Simulation summary

r²SCAN+U gives PbUCl<sub>6</sub> (P-31c) a mean Bader basin volume (Pb) of 24.5 Å³, a mean Bader basin volume (U) of 19.1 Å³ and a mean Bader basin volume (Cl) of 34.1 Å³.
r²SCAN+rVV10 shifted to the HSE06 gap gives GaGeSbSe (P3m1) a refractive index at 589 nm (across c) of 4.01 and a refractive index at 589 nm (along c) of 3.99.